Task: estimate the r²SCAN result for Ru₃Co₂ (space group I4/mmm, no. 139) (remark: doubtful: it relaxed to a cell whose proportions differ from the given one's by over 8%).
Answer: magnetic moment 1.04 Bohr magnetons per atom